Computed values

crystal	symmetry	case	functional	remark	surface energy γ [J/m2]
lanthanum zinc silicide (LaZn₃Si)	I4mm	(110) surface	DFT (PBEsol)	-	1.32
cesium tetraperoxotantalate (310)	I-42m	-	DFT (r2SCAN)	perhaps lowered by a distortion	0.51
ordered Hf₀.₅Zr₀.₅O₂ (102)	P-4m2	-	DFT (r2SCAN)	-	1.31
potassium uranium oxide (K₄UO₅)	P-1	(-111) surface	DFT (r2SCAN)	-	0.44
Y2Zn5Si	Cmcm	(132) surface	r2SCAN+rVV10	-	1.48
rubidium manganate (010)	Pnma	-	DFT (r2SCAN)	-	0.29
Nd-Ni-Sn compound NdNi₂Sn₂	P4/nmm	(113) surface, NM calculation	DFT (r2SCAN)	-	1.27
SrLaAl3O7	Cmm2	(131) surface	DFT (r2SCAN)	-	1.48